DFT results

tetragonal La₄ScN₄ [I4/m, #87] by DFT-r2SCAN => elongation of the equilibrium morphology 1, particle flatness (Wulff model) 1.47, Wulff area fraction of the main facet family 51 %, weighted surface energy of the Wulff shape 0.63 J/m^2, formation energy of a 5 nm nanoparticle -1.281 eV per atom, ECS sphericity 0.90